* Ca2Pd in Pnma, #62, wavelength: 300, thickness: 10: DFT (r2SCAN) colour coordinate b* 19, CIE 1976 a,b chroma 20, solar absorptivity of a planar surface 35 %, T_vis (daylight, 10 nm thick film) 56 %, width of the hyperbolic energy window 0.00 eV, polarization-dependent reflectance difference (300 nm) 11 points